{"compound": "Na2PbCdCl6", "space_group": "R3, No. 146", "method": "G0W0+BSE", "lowest direct exciton binding energy [eV]": 0.789, "excitation energy of the lowest-lying bright excitonic state [eV]": 5.361, "real part of the complex refractive index at 589 nm with excitonic effects": 1.909}
{"compound": "CaY2TiO6", "space_group": "R3, No. 146", "system": "in the unit cell of CaIn2TiO6", "method": "vdW-DF-cx", "calculated E_gap [eV]": 3.73}
{"compound": "AlZr2Au3", "space_group": "P4/mmm, No. 123", "method": "PBEsol", "resistivity ρ at 300 K [micro-ohm cm]": 19.9}
{"compound": "BaVZnF6", "space_group": "P312", "method": "WC", "formation enthalpy [eV/atom]": -2.98}
{"compound": "Ga3Al3P2Sb4", "space_group": "P3m1, No. 156", "system": "uniaxial strain ε = -1.5% along [11-20]", "method": "PBEsol", "volume per atom [Å^3/atom]": 25.6}
{"compound": "MgCd2WN4", "space_group": "I-42m, No. 121", "method": "PBEsol", "single-crystal elastic constant C33 [GPa]": 179.5, "single-crystal elastic constant C44 [GPa]": 52.90, "Voigt-Reuss-Hill Poisson ratio ν_VRH": 0.344, "isotropic aggregate VP [km s⁻¹]": 5.168, "transverse sound velocity vt of the polycrystalline aggregate [km s⁻¹]": 2.522, "ΘD (elastic) [K]": 347.0}
{"compound": "BaSr3SSe3", "space_group": "Pmmm, No. 47", "method": "rMS-RPBEl", "remark": "doubtful", "conduction-band effective mass [m_0]": 0.43}
{"compound": "Mg4Cd2TeSe5", "space_group": "P1", "method": "LDA", "volume per atom [Å^3/atom]": 27.1}
{"compound": "TiSi2C3", "space_group": "P3m1", "method": "r2SCAN0", "calculated E_gap [eV]": 2.78}
{"compound": "L12 NbCo3", "space_group": "Pm-3m, No. 221", "method": "r2SCAN", "DOS within ~0.4 eV of EF [states/eV per atom]": 0.835, "highest Γ-point phonon frequency of the simulation cell [cm-1]": 287.1}
{"compound": "Si4GeSn3", "space_group": "Pmm2, No. 25", "system": "at 2 gigapascals", "method": "LDA", "DOS within ~0.2 eV of EF [states/eV per atom]": 0.045}
{"compound": "IrAuCu2", "space_group": "R3m, No. 160", "method": "r2SCAN", "density ρ [g/cm³]": 15.43, "average nearest-neighbor distance ⟨dNN⟩ [Å]": 2.575, "cell parameter a [Å]": 2.717, "cell parameter along the c axis [Å]": 26.06, "Ir-site bond length averaged over the 12 nearest neighbours [Å]": 2.740}
{"compound": "Na2Pd3O4", "space_group": "Immm, No. 71", "system": "uniaxial strain ε = -1% along [001]", "method": "optB88-vdW", "calculated Eg (direct) [eV]": 0.319}
{"compound": "CaCuTeF", "space_group": "P4/nmm", "method": "PBEsol", "calculated Eg (direct) [eV]": 1.762}
{"compound": "CaMgSi", "space_group": "F-43m", "method": "PBEsol+D3(BJ)+SOC", "conduction-band effective mass [m_0]": 0.34}
{"compound": "La3YO8", "space_group": "Cm, No. 8", "method": "PBEsol", "remark": "without LO-TO splitting", "maximum zone-center phonon frequency (no LO-TO splitting) [cm-1]": 886}
{"compound": "Pt5IrGe2Si", "space_group": "Amm2, No. 38", "method": "HSE06", "DOS within ~0.2 eV of EF [states/eV per atom]": 0.209}
{"compound": "RbNaMg2Sb2", "space_group": "P4mm, No. 99", "method": "PBEsol", "formation enthalpy [eV/atom]": -0.52}
{"compound": "MgMoSe4", "space_group": "C2/c, No. 15", "system": "+3% biaxial (010) strain at constant perpendicular cell length", "method": "r2SCAN+rVV10", "remark": "without LO-TO splitting", "maximum zone-center phonon frequency (no LO-TO splitting) [cm-1]": 336}
{"compound": "Ba2AuSi", "space_group": "R3m, No. 160", "method": "PBEsol", "DOS within ~0.2 eV of EF [states/eV per atom]": 0.765, "avg. Fermi velocity vF [10⁵ m/s]": 3.116, "isotropic shear modulus μ (Hill approximation) [GPa]": 7.10, "isotropic Young's modulus in the Voigt–Reuss–Hill (VRH) scheme [GPa]": 18.46, "single-crystal elastic constant C11 [GPa]": 40.86, "single-crystal elastic constant C12 [GPa]": 4.63}
{"compound": "Ti2Ru3Ga", "space_group": "P4/mmm", "method": "rVV10", "calculated E_gap [eV]": 0.00}
{"compound": "IrRh3", "space_group": "Pm-3m", "method": "RPA@r2SCAN", "formation enthalpy [eV/atom]": 0.01}
{"compound": "HfSi5C6", "space_group": "R3, No. 146", "system": "(0001) plane strained biaxially by +1.5%", "method": "GFN1-xTB (tight binding)", "volume per atom [Å^3/atom]": 12.3}
{"compound": "TiMoGe4", "space_group": "C2/m, No. 12", "method": "r2SCAN", "electron-phonon mass enhancement parameter λ": 0.308, "conduction-electron mean free path at room temperature [nm]": 9.403}